Computed values

Formula, Symmetry, Case, Method, Result
TiMoS₄, P-6m2, "Sb at the S position (SbS) (next to 3 Mo), 1 in every 16 substituted", r2SCAN+D3(BJ), a-axis length 3.276 Å; c-axis lattice parameter 11.95 Å; average of the 3 shortest interatomic distances from the doping site 2.754 Å; change in cell volume per atom 0.424 %
indium nitride (InN), -, "(10-10)-oriented surface, 9.3 Å thick", DFT (PBE), IP 5.14 eV
BiSbTe₃, C2/m, "two-dimensional (2D) nanosheet, layer number N = 1", PBE+D3, conduction-band effective mass 0.10 m0
TaRuCoAl(110) surface, P4mm, 8.8 Å thick, DFT (PBE), electron work function 4.57 eV